Computed values

crystal & space group & system & functional & remark & result \\
\hline
AlCuTi₆ & P-6m2 & - & LDA & - & D(E) averaged from about 0.4 eV below to about 0.4 eV above EF 1.316 states/eV per atom \\
ordered Mg₀.₄Cd₀.₆S(11-20) slab & R-3m & thickness t = 3.8 Å & PBEsol+D3(BJ) & - & electron affinity 4.0 eV \\
Pd₃ZrGe₂ & Pmc2₁ & Ge-site Bi (Bi_Ge) (next to 8 Pd and 1 Zr), substituted fraction x = 1/8 & r2SCAN+SOC & doubtful: it includes the strain energy of another functional's geometry & substitution energy 1.0 eV \\
GeBiTe₃ & P-31m & Te-site P (P_Te), substituted fraction x = 1/18 & HSE06+D3(BJ) & - & calculated maximum gap around the Fermi energy 0.787 eV; calculated electronic gap between occupied and empty levels 0.000 eV \\
NiSe₂ (nickel diselenide) & P-3m1 & - & HISS & - & calculated band-gap energy 0.0 eV \\
Hf4CuGa & P4/mcc & (101) surface, 8.1 Å film & r²SCAN & - & work function 3.7 eV \\
As₂Te₃ (diarsenic tritelluride) & - & neutral As antisite on the Te site (As_Te) (6-fold site) in a sheet, As-rich case, periodic cell with 35 atoms & rMS-RPBEl & doubtful: it includes the strain energy of another functional's geometry & defect formation enthalpy ΔHf 0.9 eV \\
Bi₂SiO₅ (bismuth metasilicate) & Cmc2₁ & - & HSE06 & - & formation enthalpy -1.9 eV/atom \\
MoNbCr₂N₄ & P3m1 & - & vdW-DF2 & - & D(E) averaged from about 0.4 eV below to about 0.4 eV above EF 0.556 states/eV per atom \\
NiCoFe(110) slab & P4/mmm & thickness t = 5.2 Å & MEAM (force field) & - & surface energy per unit area 2.1 J m-2 \\
Al₂Cu₅Si(100) slab & I4/mmm & thickness t = 5.6 Å & GGA-PBEsol & - & D(E) averaged from about 0.2 eV below to about 0.2 eV above EF 0.387 states/eV per atom \\
Co₂MgB₂ & I4/mmm & - & r²SCAN & - & D(E) averaged from about 0.4 eV below to about 0.4 eV above EF 0.309 states/eV per atom \\
CuAg₅(110) slab & P4/mmm & thickness t = 4.0 Å & r²SCAN & doubtful & work function 4.5 eV \\
CsCl-type TlLa & - & - & OFR2 & doubtful: it includes the strain energy of another functional's geometry & formation enthalpy -0.5 eV/atom \\
Zn₃BeS₄(100) slab & I-42m & thickness t = 13.1 Å & HSE06 & - & electron affinity 4.7 eV \\
CdPb₃SeTe₃(010) slab & Cm & thickness t = 11.0 Å & HISS & - & IP 5.1 eV \\
MnTiF₆ (manganese fluorotitanate) & Fm-3m & (001) surface plane, thickness t = 4.0 Å & HSE06 & - & surface energy per unit area 0.3 J m-2 \\
In3AlAs4 & Pm & Cd substituting for Al (site 1 of 2), 1 in 4 & HISS & doubtful & calculated maximum gap around the Fermi energy 0.833 eV; total magnetization of the cell 1 Bohr magnetons \\
Hf4ZrSe8Te2 & - & neutral Zr-on-Hf antisite (site 2 of 4) in a sheet, 30-atom cell, from the pure elements & GGA-PBEsol & - & defect formation enthalpy ΔHf -0.1 eV \\
Hf₅Te₆Se₂ & C2/m & - & MACE-MPA-0 (machine-learned potential) & - & formation enthalpy -0.9 eV/atom \\
Ti₃SiGe₂ & P6₃/mmc & Ti-site Mn (Mn_Ti) (next to 6 Ge), substituted fraction x = 1/18 & HISS & - & D(E) averaged from about 0.4 eV below to about 0.4 eV above EF 0.231 states/eV per atom; spin polarization around the Fermi energy 8.57 %; total magnetization of the cell 2.862 Bohr magnetons; maximum site-projected spin moment 3.958 Bohr magnetons \\
L12 Rh₃V & - & vanadium-site Si (Si_V), substituted fraction x = 1/8 & r2SCAN+SOC & doubtful: it includes the strain energy of another functional's geometry & substitution energy -0.1 eV \\
ordered Mg₀.₂Cd₀.₄Hg₀.₄S(100) slab & I-4m2 & thickness t = 4.1 Å & GGA-PBEsol & - & calculated band-gap energy 1.8 eV \\
LaRu2Sb2 & P4/nmm & - & HSE12s & - & D(E) averaged from about 0.4 eV below to about 0.4 eV above EF 0.487 states/eV per atom \\
InPt₆Nb & P4/mmm & Nb-site Ta (Ta_Nb), substituted fraction x = 1/4 & HSE06 & - & substitution energy -0.4 eV \\
PbHfCa₂O₆(010) slab & P2₁/c & thickness t = 5.8 Å & HISS & - & calculated band-gap energy 3.9 eV \\
Pd₉CrTa₂ & P4/mmm & neutral vacant Pd site (Va_Pd) (site 1 of 4), pure-element reservoirs, 24-atom supercell & PET-OMat-S (machine-learned potential) & - & defect formation enthalpy ΔHf 2.1 eV \\
Ni₂PdB & Cmcm & B-site Ga (Ga_B), substituted fraction x = 1/6 & HSE06 & - & D(E) averaged from about 0.4 eV below to about 0.4 eV above EF 0.376 states/eV per atom \\
CaRbH₂F & P4/mmm & Ca-site Mg (Mg_Ca), substituted fraction x = 1/6 & HSE06 & doubtful: it includes the strain energy of another functional's geometry & substitution energy 1.1 eV \\
Zn₂CuAg(11-20) slab & R-3m & thickness t = 5.5 Å & SOGGA & - & calculated band-gap energy 0.0 eV \\
Hf4CuZn & P4/mcc & (101) surface, 3.9 Å film & r²SCAN & - & D(E) averaged from about 0.2 eV below to about 0.2 eV above EF 1.242 states/eV per atom \\
Ca4Pt3 & R-3m & - & GGA-PBEsol & - & formation enthalpy -0.8 eV/atom \\